DFT results

Formula; Space group; Functional; Magnetization M [μ_B/atom]
silver indium telluride; I-42d, no. 122; r2SCAN; 0.0
YBi3O4S2; Pm; r2SCAN; 0.0
LaPt2Si2; P4/nmm, no. 129; r2SCAN; 0.0
sodium disulfide; Pnnm, no. 58; r2SCAN; 0.0
beta-As2Te3; R-3m; optB86b-vdW; 0.0
FrUTaO6; P2_1, no. 4; PBEsol; 0.0
KSb(PO4)2; R-3; r2SCAN; 0.0
Mo2Ir6B; P-3m1, no. 164; r2SCAN; 0.0
Nb2Cu2SiP; P4mm, no. 99; PBEsol; 0.0
Cd2ZrF8·6H2O; C2/c, no. 15; r²SCAN+rVV10; 0.0
beryllium titanate; R3c, no. 161; r2SCAN; 0.0
BaMgH4; Cmcm; r2SCAN; 0.0
Zr3N2S; P6_3/mmc, no. 194; r²SCAN+rVV10; 0.0
half-Heusler TiPdGe; -; r²SCAN+rVV10; 0.0
MgRh2Ga; Fm-3m, no. 225; r2SCAN; 0.0
YPd2Ga; Pnma, no. 62; r2SCAN; 0.0